Task: estimate the WC result for an atomically thin sheet of GeBiSbTe₄ (-2% equibiaxial in-plane strain) (remark: doubtful).
Answer: IP 4.49 eV

Task: estimate the PBE+D2 result for zinc-blende MoN.
Answer: electronic density of states near the Fermi level (within about 0.2 eV) 1.084 states/eV per atom and avg. Fermi velocity vF 3.709 10⁵ m/s

Q: What does PBE+D3(BJ) give for trigonal In₃GaTe₂Se₂ (P3m1, no. 156) (remark: doubtful: the gap is so narrow that the bands may be inverted)?
A: The effective mass of electrons is 0.05 m0.

Q: What does r²SCAN give for orthorhombic ordered Ge₀.₂₅Si₀.₇₅O₂ (Immm, no. 71) (8 GPa)?
A: The V/N is 8.0 Å^3/atom.

Q: What does PBEsol give for monoclinic ordered Hf₀.₅Zr₀.₅O₂ (Pc, no. 7)?
A: The V/N is 11.1 Å^3/atom.

Q: What does r²SCAN give for cubic ordered NiIn₁.₂₅Ga₀.₇₅ (P4̄3m, no. 215)?
A: The crystal density is 7.900 g/cm3, the average nearest-neighbour interatomic distance is 2.570 Å, the a-axis lattice constant is 5.981 Å and the mean distance d_avg of the 8 nearest atoms from the Ni site is 2.590 Å.

Q: What does SCAN give for hexagonal AgInSb₂ (P6̄m2, no. 187)?
A: The V/N is 26.0 Å^3/atom.

Task: estimate the PBE+D3 result for trigonal ordered ZnSe₀.₅Te₀.₅ (P3m1, no. 156) (under biaxial strain of -0.5% in the (112̄0) plane).
Answer: V/N 26.3 Å^3/atom

Task: estimate the CHGNet 0.3.0 (machine-learned potential) result for tetragonal PtNiAl₂ (P4/mmm, no. 123) (under +3.38% shear between [010] and [001]).
Answer: lowest q = 0 optical phonon frequency ν_opt (minus sign if imaginary) 83.04 cm^-1

Q: What does PBE give for tetragonal Sr₂ZrRuO₆ (I4/m, no. 87) (under biaxial strain of -0.8% in the (100) plane)?
A: The electronic density of states near the Fermi level (within about 0.2 eV) is 0.269 states/eV per atom, the spin polarisation of the electronic states near the Fermi level is -98.97 %, the max. atomic spin moment ms is 1.084 μB, the E(ε) − E(0) is 1.639 meV per atom and the mean biaxial stress (tension positive) is -2.444 GPa.

Q: What does PBE give for an atomically thin sheet of VPt₂Te₆?
A: The average nearest-neighbour interatomic distance is 2.700 Å, the vertical distance between the top and bottom atoms is 3.201 Å, the a-axis lattice constant is 3.871 Å, the b-axis lattice constant is 20.28 Å and the mean distance d_avg of the 3 nearest atoms from the Te site is 2.715 Å.

Task: estimate the PBE result for Si2CGe (R3m).
Answer: formation energy per atom 0.38 eV/atom

Task: estimate the rSCAN result for InAuSb2 (P3m1).
Answer: electronic density of states near the Fermi level (within about 0.2 eV) 0.517 states/eV per atom and avg. Fermi velocity vF 6.684 10⁵ m/s

Q: What does LDA give for trigonal WTiSeTe₃ (P3m1, no. 156) (2 GPa)?
A: The V/N is 22.3 Å^3/atom.

Task: estimate the r2SCAN+rVV10 result for trigonal InGa₃TeSe₃ (P3m1, no. 156) (under biaxial strain of -1.5% in the (0001) plane).
Answer: E(ε) − E(0) 4.174 meV per atom and mean biaxial stress (tension positive) -1.679 GPa

Task: estimate the SevenNet-l3i5 (machine-learned potential) result for Pb2TiSiO6 (P4/mmm).
Answer: polycrystalline shear modulus in the Voigt-Reuss-Hill approximation 94.56 GPa, Hill-averaged Young's modulus 244.3 GPa, elastic modulus C11 360.5 GPa, elastic modulus C12 108.2 GPa, elastic modulus C13 143.5 GPa and elastic modulus C33 261.2 GPa